Crystal	System	Functional	Integrated spin magnetization in the atom's Voronoi volume [electrons]
monoclinic HfO2	Ti_Hf–Lu_Hf pair, charge +2, spin 3/2, about C1 symmetry, nucleus: Hf with 7 O at 2.03 to 2.29 Å, 2.29 Å from the atom with the most spin	r2SCAN on HSE06 geometries	-0.021
4H-SiC	O_i–Mg_Si pair, 4H polytype, charge +1, spin 1/2, on the quasi-cubic site of Si, about C1 symmetry, nucleus: C with 3 Si at 1.82 to 1.83 Å and 1 Mg at 2.02 Å, 3.52 Å from the atom with the most spin	r2SCAN on HSE06 geometries	0.125